Simulation summary

## elemental selenium (space group Pm-3m, no. 221), S_Se, 1-in-64 replacement
RPBE results
density of states within about 0.4 eV of the Fermi level: 0.513 states/eV per atom

## GaIn2B5N8 (space group Pm, no. 6)
DFT (PBEsol) results
volume: 9.2 Å³ per atom

## GeSn2Si3N8 (space group Pm)
r2SCAN meta-GGA results
transverse speed of sound in a polycrystal: 3.851 km/s
elastic Debye temperature: 552.6 K

## NaAlSSe (space group R3m), (11-20) surface, 9.0 Å film
DFT (PBE) results
remark: doubtful: it includes the strain energy of another functional's geometry
surface energy: 0.37 J/m²

## CuPt-ordered Ga2PAs (space group R3m)
PET-MAD-S 1.6 (machine-learned potential) results
volume: 21.5 Å³ per atom

## Li2Ag4ZnGa (space group P4/mmm, no. 123)
DFT (PBEsol) results
density: 7.997 g/cm³
mean distance to the nearest neighbour: 2.691 Å
mean distance from Ga to its 8 nearest neighbours: 2.702 Å
mean distance from Zn to its 8 nearest neighbours: 2.687 Å

## CsAuZrN2 (space group P-4m2, no. 115)
DFT (PBE) results
volume: 22.6 Å³ per atom

## TiTaAl6 (space group P4/mmm, no. 123), Ga_Al (next to 8 Al and 4 Ta), 1-in-24 replacement
DFT (PBE) results
density of states within about 0.4 eV of the Fermi level: 0.307 states/eV per atom

## ZrC (space group R3m)
DFT-LDA results
remark: doubtful: it includes the strain energy of another functional's geometry
energy of formation: -0.56 eV per atom
measured: ZrC (Fm-3m): formation enthalpy = -45 kcal/mol (298 K)

## CdB4Sn (space group Pmmm, no. 47), As_Sn, doped with 12.5% arsenic
r2SCAN meta-GGA results
lattice constant a: 3.100 Å
lattice constant b: 4.219 Å
lattice constant c: 5.416 Å
mean distance from the doped site to its 12 nearest neighbours: 2.736 Å
change in volume per atom: 1.080 %

## Ba3Sr (space group Fm-3m, no. 225)
DFT (PBE) results
density of states within about 0.4 eV of the Fermi level: 1.445 states/eV per atom
shear modulus (Hill average): 3.36 GPa
Young's modulus (Hill average): 8.88 GPa
energy of mixing from Sr and Ba in the Im-3m structure: 2.489 meV/atom
Poisson's ratio (Hill average): 0.323

## Ge5Si2C3 (space group R3m, no. 160)
DFT-LDA results
density of states within about 0.2 eV of the Fermi level: 0.177 states/eV per atom

## Heusler Ni2MnSn
RPBE results
density of states within about 0.4 eV of the Fermi level: 0.642 states/eV per atom
spin polarisation near the Fermi level: -26.66 %
largest spin moment on one atom: 3.504 μB

## Pt8Ge3Si5 (space group Cm, no. 8)
DFT (PBEsol) results
density of states within about 0.4 eV of the Fermi level: 0.253 states/eV per atom

## elemental bismuth-I, (0001) surface plane, 11.6 Å thick
r2SCAN meta-GGA results
density of states within about 0.2 eV of the Fermi level: 0.117 states/eV per atom

## molybdenum(IV) selenide, neutral Se_Mo in a sheet, simulation box of 36 atoms
DFT (PBEsol) results
ionization potential: 5.03 eV